formula & symmetry & functional & theoretical VBM–CBM gap [eV] \\
\hline
SiSF2 & #38 & HSE06 & 5.3 \\
Zr36Cd18N19 & #156 & PBEsol & 0.0 \\
BiAsO3 & P2/c & r²SCANh & 3.9 \\
K2ZnZrSe4 & #8 & DD-r²SCANH with spin-orbit coupling & 1.7 \\